[r²SCAN+rVV10] Cs-Na-Bi compound Cs2NaBi (space group Fm-3m): energy of formation = -0.28 eV per atom
[DFT-r2SCAN] Rh2ZnTe (space group Fm-3m): volume = 15.6 Å³ per atom
[DFT-PBE] Ba3Gd2Sc2O9 (barium gadolinium scandium oxide) (space group R32): density = 6.18 g/cm³, energy above competing phases = -4 meV/atom, cohesive energy = 6.26 eV/atom
[DFT-r2SCAN] KBa2Zn2N3 (potassium barium zinc nitride) (space group I4/mmm): density = 4.60 g/cm³, energy above competing phases = 89 meV/atom, cohesive energy = 3.16 eV/atom
[r²SCAN+rVV10] K2Ba4S5 (potassium barium sulfide) (space group P2/m): net moment = 0.00 μB per atom
[DFT-HSE06] AgVWO6 (space group Cm): calculated least direct gap = 2.74 eV
[r²SCAN+rVV10] SnBrCl (space group Pnma): volume = 28.4 Å³ per atom
[r²SCAN+rVV10] Cs2AgF6 (cesium silver fluoride) (space group I4/mmm): volume = 19.6 Å³ per atom
[DFT-r2SCAN] LaCoN (lanthanum cobalt nitride) (space group P63/mmc): energy of formation = -0.74 eV per atom
[DFT-r2SCAN] K2NaRuO4 (potassium sodium ruthenium oxide) (space group P2/c): volume = 13.8 Å³ per atom
[r²SCAN+rVV10] Ba2OIBr (space group Ima2): density = 4.96 g/cm³, energy above competing phases = 10 meV/atom, cohesive energy = 4.66 eV/atom
[r²SCAN+rVV10 with independent particles and HSE06's gap, at 589 nm] TlLuF6 (thallium lutetium fluoride) (space group P-6), gap: HSE06, wavelength: 589, thickness: 500: refractive index at 589 nm, if that lies below the direct gap = 1.66, birefringence at 589 nm, if that lies below the direct gap = 0.027
[DFT-r2SCAN] InAcO3 (indium actinium oxide) (space group Pnma): density = 8.79 g/cm³, energy above competing phases = -63 meV/atom, cohesive energy = 5.68 eV/atom
[DFT-HSE06] Tl2CuPS4 (space group C2): calculated least direct gap = 2.41 eV
[DFT-r2SCAN] LuIr3B (lutetium iridium boride) (space group Pm-3m): shear modulus = 124.4 GPa, Young's modulus = 320 GPa
[HSE06+D3] Hg3AsTe4I (space group P63mc): calculated band gap = 1.67 eV
[DFT-r2SCAN] Sc3Cu4Si2B2 (space group Immm): net moment = 0.00 μB per atom
[PBEsol+DMFT at 600 K with a fixed double counting, paramagnetic] Heusler AlZrCo2, double counting: fixed, kelvin: 600: paramagnet's gap by DMFT = 0.0 eV, mass enhancement by DMFT = 1.8, electronic heat capacity coefficient γ by DMFT, per formula unit = 25.1 mJ/(mol K²), paramagnet's largest lasting local moment along one axis by DMFT = 0.4 μB, largest instantaneous local moment along one axis by DMFT = 1.45 μB
[DFT-HSE06] CaNaBN2 (space group Cmcm): net moment = 0.00 μB per atom
[r²SCAN+U] CaNi(TeO3)2 (space group C2/c) (remark: the magnetic order is undecided): largest atomic moment = 1.70 μB, magnetisation = 0.00 T, lead of parallel spins over the best other order = 0.0 meV per magnetic atom
[rev-vdW-DF2] LiSn2P2 (lithium tin phosphide) (space group R-3m): volume = 21.9 Å³ per atom
[r²SCAN0] CdSnF6 (cadmium tin fluoride) (space group R-3): calculated band gap = 7.63 eV
[r²SCAN+rVV10] RbMoRe2As3 (rubidium molybdenum rhenium arsenide) (space group Immm): density = 7.81 g/cm³, energy above competing phases = 134 meV/atom, cohesive energy = 4.74 eV/atom, states at Fermi level = 0.25 per eV per atom
[DFT-PBEsol] Fe2CaAsN (space group Cmcm): spin polarisation of the current, negative for the minority spin = 0.0 %